First-principles data

Be5Sc (P6/mmm); PET-OMAD-S (machine-learned potential); bulk modulus: 102 GPa
trigonal Zr₂S₂SeTe (#156); rVV10; elastic constant C33: 43.84 GPa; elastic constant C44: 10.17 GPa; Poisson's ratio (Hill average): 0.250